Computed values

[DFT-r2SCAN] Hf2Cr2C3(001) (C2/m, monoclinic): work function = 3.91 eV
[DFT-r2SCAN] MgPt3Ga3 (R-3), (0001) surface: work function = 4.43 eV
[DFT-r2SCAN] Ni7PtSi8(1-10) (P-1, triclinic), NM calculation: work function = 4.52 eV
[DFT-r2SCAN] V5SiB2(001) (I4/mcm, tetragonal): work function = 4.69 eV
[DFT-r2SCAN] Fe3Al2Si4(114) (Cmcm, orthorhombic), NM calculation: work function = 4.71 eV
[DFT-r2SCAN] YZnSn(0001) (P63/mmc, hexagonal): work function = 2.16 eV
[DFT-r2SCAN] SrAu2Al2 (P4/nmm), (112) surface: work function = 3.60 eV
[DFT-r2SCAN] MnFe4Ga (P-1), (011) surface: work function = 4.17 eV
[DFT-PBEsol] Y8TiN6(2-1-19) (R-3, rhombohedral): work function = 2.73 eV
[DFT-r2SCAN] C11b TaNi2(001), NM calculation: work function = 5.12 eV
[r2SCAN+rVV10] dibarium nitride (Ba2N) (R-3m, rhombohedral), (0001)-oriented surface: work function = 3.18 eV
[DFT-r2SCAN] MoSi2-type Hf2Cu(105): work function = 3.91 eV
[DFT-r2SCAN] Ca4Ni2RuC5 (C2), (201) surface, no spin: work function = 3.12 eV
[DFT-r2SCAN] YPd2Al3 (P6/mmm), (11-21) surface: work function = 4.21 eV
[r2SCAN+rVV10] Ca5B3N6(100) (Im-3m, cubic): work function = 3.22 eV
[DFT-r2SCAN] KCu3Te3(11-26) (R-3, rhombohedral): work function = 3.96 eV